amorphous SiO$_{2}$ with 4.1 OH groups per square nanometer, reaction O-H* + O-GaMe2* → (O)2GaMe* + CH4 (later ligand exchange; following O-H* + GaMe3 → O-GaMe2* + CH4; the grafted Ga is bonded to one O and one OH of the surface), 1.45 nm² surface cell; transition-state theory on RPBE//r2SCAN+rVV10 (remark: r2SCAN+rVV10 missed its lab check on barriers; one patch of a glass that a learned potential made); log10 of the rate constant of crossing the barrier in s⁻¹ (100 °C) -2.4; log10 of the rate constant of crossing the barrier in s⁻¹ (200 °C) 0.8; log10 of the rate constant of crossing the barrier in s⁻¹ (300 °C) 2.9; log10 of the rate constant of crossing the barrier in s⁻¹ (400 °C) 4.4